Calculated properties

Formula, Symmetry, System, Theory, Remark, Result
Co₂Pt, "I4/mmm, #139", "(110) slab, 3.7 Å film", DFT (PBEsol), -, surface energy per unit area 2.60 J/m2
Al₇Cu₂Hf₃, "C2/m, #12", "Mn on the Cu site (Mn_Cu), 1 in 6", BEEF-vdW, doubtful: it includes the strain energy of another functional's geometry, substitution energy E_sub -0.16 eV